With r²SCAN+SOC, we obtain for Al$_2$AuZr [Cmcm, No. 63] (remark: doubtful: it includes the strain energy of another functional's geometry) a heat of formation of -0.62 eV/atom.
With HSE06, we obtain for Al$_3$Sc$_5$ [P4/mmm, No. 123] (remark: doubtful: it includes the strain energy of another functional's geometry) a heat of formation of -0.38 eV/atom.